First-principles data

Formula	Space group	Method	Lowest optical-branch frequency at the BZ center (negative for an imaginary mode) [cm⁻¹]
Y2Sc4GaN7	R3m	PET-OMat-S (machine-learned potential)	61.85
WGeSi	I4mm, #107	DFT (PBEsol)	186.4